Relaxed structures from a DFT study of the gas-phase protolysis ReF6 + (CH3)2NNH2 → Re(CH3N(CH3)NH)F5 + HF

They can include metastable forms and fragments. Learned potentials proposed many of the starting structures.

A free molecule (2 C, 5 F, 7 H, 2 N and 1 Re atoms, doublet), relaxed in ωB97X-D3(BJ):
17
pbc="F F F"
Re -1.519 0.203 -0.253
C 1.312 -0.672 -1.04
H 2.378 -0.415 -0.955
H 1.158 -1.744 -0.864
H 0.931 -0.392 -2.026
N 0.562 0.077 -0.011
C 1.089 -0.143 1.349
H 0.546 0.484 2.062
H 0.934 -1.198 1.607
H 2.163 0.096 1.354
N 0.15 1.332 -0.401
H 0.198 1.988 0.379
F -2.223 1.904 -0.587
F -1.344 -1.618 0.178
F -3.339 -0.239 -0.318
F -1.632 0.557 1.585
F -1.362 -0.219 -2.057

The products' complex (2 C, 6 F, 8 H, 2 N and 1 Re atoms, doublet), relaxed in ωB97X-D3(BJ):
19
pbc="F F F"
Re -1.343 -0.499 0.016
F -1.559 1.043 -1.017
F -1.131 -2.041 1.032
F -3.097 -1.022 -0.344
F -0.987 -1.469 -1.549
F -2.251 0.445 1.433
F -1.129 2.719 1.756
C 1.587 -1.37 0.038
H 1.19 -1.982 0.853
H 1.571 -1.934 -0.903
H 2.609 -1.037 0.271
N 0.727 -0.18 -0.125
C 1.223 0.763 -1.147
H 1.143 0.276 -2.128
H 2.274 0.999 -0.924
H 0.611 1.669 -1.14
N 0.168 0.3 1.03
H -1.747 1.997 1.756
H 0.14 1.322 1.093

The reactants' complex (2 C, 6 F, 8 H, 2 N and 1 Re atoms, doublet), relaxed in ωB97X-D3(BJ):
19
pbc="F F F"
Re 0.527 1.564 0.375
F -0.018 3.348 0.416
F 0.487 1.589 2.235
F -1.343 1.498 0.566
F 0.44 1.596 -1.492
F 1.861 0.282 0.668
F 2.139 2.485 0.278
C -0.599 -1.251 1.049
H -1.379 -0.692 1.58
H 0.3 -1.311 1.672
H -0.967 -2.255 0.796
N -0.26 -0.535 -0.203
C 0.724 -1.329 -0.99
H 0.213 -2.238 -1.333
H 1.049 -0.736 -1.854
H 1.586 -1.582 -0.37
N -1.44 -0.507 -1.017
H -1.195 0.019 -1.854
H -2.125 0.055 -0.521
